Computed values

formula; symmetry; case; experiment; theory; remark; theoretical energy band gap [eV]
At4 La1 Se3 Te1 Y3; Cm; -; -; HSE06+D3(BJ); -; 2.45
Ge1 Mg4 Se5; I4/m; -; -; DFT-HSE06; -; 1.51
Lu2 O7 Ta1 Y1; Cmcm; -; -; r²SCAN+D3(BJ); -; 3.80
ordered Mg3Al0.5Ga0.5; P4/mmm; lattice fixed to that of Mg6AlSn; -; HSE12; -; 0.00
rutile stannic oxide; -; -; band gap 3.5 eV (approximate); QSGW; -; 3.93
As1 Nb5 P5 Ta1; Imm2; -; -; DFT-HSE06; -; 0.00
gamma-molybdenum monocarbide; -; -; MoC (NaCl type, Fm-3m): band gap 0 eV (a metal, no gap); AM05; -; 0.00
Ca2 Ga2 Se5; P-3m1; lattice fixed to that of Ca2Al2Se5; -; GW (G0W0@r²SCAN); -; 1.42
Mn3 Pt2; P4/mmm; ε_[100] = +1%, uniaxial; -; PBEsol+DMFT; not the ground state; 0.00
thortveitite (scandium pyrosilicate); -; ε_[001] = +1%, uniaxial; -; B1WC; -; 6.11
Mn1 Mo2 V1; F-43m; -; -; MS2; -; 0.00
Be1 Ge2 N4 Zn1; I-4; -; -; DFT-HSE06; -; 3.86
Li1 Mo1 Na1 O4; I-4; -; -; DFT (LDA); -; 4.56
Ag1 Br4 Fr2 I2 Lu1; I4/mmm; -; -; B3PW91; -; 4.01
ordered Sc0.5In0.5N; R-3m; biaxially strained by +1.5% in the (0001) plane; -; DFT-HSE06; -; 2.28
C1 Ge4 Sn3; P3m1; -; -; rev-vdW-DF2; -; 0.00